Simulation summary

We ran r2SCAN on RhPSe (#61) and found that its volumetric mass density is 7.00 g/cc, its formation energy with respect to competing phases is 5 meV atom⁻¹ and its cohesive energy (E$_{coh}$) is 4.53 eV per atom. Experimentally, RhPSe (pyrite-type derivative) has a density of 7.26 g/cm³ (298 K, ordered, X-ray density).
When Sr$_{2}$(O$_{2}$)F$_{2}$ (#12) is calculated with r2SCAN+rVV10, the volumetric mass density is 4.44 g/cc, the formation energy with respect to competing phases is 24 meV atom⁻¹ and the cohesive energy (E$_{coh}$) is 5.09 eV per atom.
We ran r2SCAN on wurtzite GaN (P63mc) (no spin) and found that its volumetric mass density is 6.11 g/cc and its cohesive energy (E$_{coh}$) is 4.47 eV per atom. In the lab, GaN (hexagonal, P63mc) shows a density of 6.1 g/cm³ (293 K). In the lab, GaN (wurtzite, P63mc) shows a cohesive energy of 4.64 eV per atom.
When Ti$_{8}$C$_{3}$N$_{2}$ (#12) is calculated with r2SCAN, the volumetric mass density is 4.74 g/cc, the formation energy with respect to competing phases is 17 meV atom⁻¹, the cohesive energy (E$_{coh}$) is 6.55 eV per atom and the density of states at the Fermi energy is 0.44 per eV per atom.
When Mg3Se2S (P-3m1) is calculated with r2SCAN+rVV10, the volumetric mass density is 3.76 g/cc, the formation energy with respect to competing phases is 11 meV atom⁻¹ and the cohesive energy (E$_{coh}$) is 3.86 eV per atom.
We ran r2SCAN on ScS (scandium monosulfide) (#194) and found that its volumetric mass density is 3.55 g/cc, its formation energy with respect to competing phases is 60 meV atom⁻¹, its cohesive energy (E$_{coh}$) is 5.55 eV per atom and its density of states at the Fermi energy is 0.54 per eV per atom. In the lab, ScS (Fm-3m) shows a density of 3.59 g/cm³ (pycnometry).
When BaAg$_{2}$SiS$_{4}$ (#23) is calculated with r2SCAN, the volumetric mass density is 4.56 g/cc, the formation energy with respect to competing phases is -26 meV atom⁻¹ and the cohesive energy (E$_{coh}$) is 4.10 eV per atom.
We ran r2SCAN+U+rVV10 on sarcopside-type nickel phosphate and found that its volumetric mass density is 4.47 g/cc and its formation energy with respect to competing phases is -26 meV atom⁻¹.
When Sc$_{5}$ZrCu$_{4}$ (#123) is calculated with r2SCAN, the volumetric mass density is 5.17 g/cc, the formation energy with respect to competing phases is 20 meV atom⁻¹, the cohesive energy (E$_{coh}$) is 4.35 eV per atom and the density of states at the Fermi energy is 0.74 per eV per atom.
When Ba$_{2}$Ru$_{2}$O$_{7}$ (#227) is calculated with r2SCAN, the volumetric mass density is 6.35 g/cc, the formation energy with respect to competing phases is 217 meV atom⁻¹, the cohesive energy (E$_{coh}$) is 5.06 eV per atom and the density of states at the Fermi energy is 0.20 per eV per atom.
When beta-Sr$_{2}$GeN$_{2}$ is calculated with r2SCAN+rVV10, the volumetric mass density is 4.93 g/cc, the formation energy with respect to competing phases is 8 meV atom⁻¹, the cohesive energy (E$_{coh}$) is 4.37 eV per atom and the density of states at the Fermi energy is 0.05 per eV per atom.
When Ba$_{3}$SbBO$_{3}$ (#194) is calculated with r2SCAN, the volumetric mass density is 4.96 g/cc, the formation energy with respect to competing phases is -49 meV atom⁻¹ and the cohesive energy (E$_{coh}$) is 5.46 eV per atom.
We ran r2SCAN+rVV10 on In8BiAs7 (F-43m) and found that its volumetric mass density is 5.86 g/cc, its formation energy with respect to competing phases is 24 meV atom⁻¹, its cohesive energy (E$_{coh}$) is 3.12 eV per atom and its density of states at the Fermi energy is 0.00 per eV per atom.
We ran r2SCAN on ordered Cs$_{0.75}$Li$_{0.25}$Pb (#63) and found that its volumetric mass density is 5.95 g/cc, its formation energy with respect to competing phases is -20 meV atom⁻¹ and its cohesive energy (E$_{coh}$) is 2.27 eV per atom.
We ran r2SCAN on Ca$_{4}$ZrN$_{4}$ (#2) and found that its volumetric mass density is 3.35 g/cc, its formation energy with respect to competing phases is -7 meV atom⁻¹ and its cohesive energy (E$_{coh}$) is 5.01 eV per atom.
When L10-ordered MnGa is calculated with revTPSS, the volumetric mass density is 8.04 g/cc and the density of states at the Fermi energy is 0.42 per eV per atom.